Simulation summary

Formula, Symmetry, Theory, Remark, Maximum zone-center phonon frequency (no LO-TO splitting) [cm^-1]
Zr4AuAg intermetallic, P4/mmm, PET-OMAD-S (machine-learned potential), without LO-TO splitting, 203
Nb3W3Mo2 intermetallic, Immm, PET-OMat-S (machine-learned potential), without LO-TO splitting, 266